DFT results

monoclinic Sn₂Mo₂S₇Te (Cm, monoclinic)
functional: optB88-vdW
electronic DOS in a window of about ±0.4 eV centered on the Fermi energy: 0.435 states/eV per atom